Formula  Symmetry  Case  Method  Nuclear quadrupole coupling constant CQ of ⁷³Ge [MHz]  Quadrupolar asymmetry parameter ηQ  Integrated spin magnetization in the atom's Voronoi volume [electrons]  s contribution to the site's PAW-sphere spin magnetisation [electrons]  Np↑ − Np↓ in the atom's PAW sphere [electrons]  Atomic d spin population ρd (PAW sphere) [electrons]
alpha-quartz GeO2  P3121  germanium–oxygen divacancy (VGe–VO), charge +1, spin 1/2, about C1 symmetry, nucleus: Ge with 4 O at 1.74 to 1.77 Å, 1.77 Å from the atom with the most spin  HSE  8.84  0.31  -0.005  -0.008  -0.013  0.008